Simulation summary

According to revTPSS, a neutral zirconium antisite on the tungsten site in ZrV4W [F-43m] (24 atoms per supercell, pure elements as reference) (remark: doubtful: it includes the strain energy of another functional's geometry) has a defect formation enthalpy ΔHf of 0.24 eV.
According to PBEsol, a neutral Ag interstitial in Rb2PdAgF6 [I4/mmm] (30-atom cell, from the pure elements) has a defect formation enthalpy ΔHf of 2.13 eV.
According to BEEF-vdW, a neutral W-on-Mo antisite in TaW2Mo [Imm2] (36-atom cell, from the pure elements) (remark: doubtful: it includes the strain energy of another functional's geometry) has a defect formation enthalpy ΔHf of 0.05 eV.
According to HSE06, a neutral Ge-on-P antisite in BeGePAs [I212121] (64-atom cell, from the pure elements) (remark: doubtful: it includes the strain energy of another functional's geometry) has a defect formation enthalpy ΔHf of 1.92 eV.
According to r2SCAN+rVV10, a neutral platinum antisite on the scandium site in ScPt3Al2 [P63/mmc] (48 atoms per supercell, pure elements as reference) (remark: doubtful) has a defect formation enthalpy ΔHf of 3.42 eV.
At the PET-OMAD-S (machine-learned potential) level, a neutral Ag vacancy (site 2 of 2) in Ag3CuI4 [I-42m] (32-atom cell, from the pure elements) shows a defect formation enthalpy ΔHf of -0.01 eV.
At the PET-OMat-S (machine-learned potential) level, a neutral yttrium antisite on the magnesium site (next to 4 Mg and 4 Y) in Mg2YAg [F-43m] (32 atoms per supercell, pure elements as reference) shows a defect formation enthalpy ΔHf of 0.99 eV.
According to PBEsol, a neutral vacant cobalt site (site 2 of 5) in IrCo5 [Cm] (36-atom simulation cell, Co-rich chemical potentials) has a defect formation enthalpy ΔHf of 2.23 eV.